DFT results

formula, symmetry, theory, density of states within about 0.4 eV of the Fermi level [states/eV per atom]
Ca₅Si₂Bi, "Fmmm, orthorhombic", v2-sregTM, 0.323